We ran PBEsol on rock salt CaSe and found that its volume per atom is 25.2 Å³ per atom.